rev-vdW-DF2 gives CH2C(ads) → CH2(ads) + C(ads) on mixed-terminated (Co/Si) CoSi2(110) (remark: not checked against measurements) a reaction energy (each species adsorbed separately) of 0.15 eV.

HSE06-D3(BJ)//r2SCAN+rVV10 gives the reaction H* + Cl* → HCl(g) (recombinative desorption) at neighbouring atoms of two dimers in one row (Ge-H and Sn-Cl) on otherwise H-passivated Ge(001)-2×1 surface (surface supercell of 2.56 nm²) (remark: not checked against measurements) a reaction energy (to the separated products) of 2.13 eV.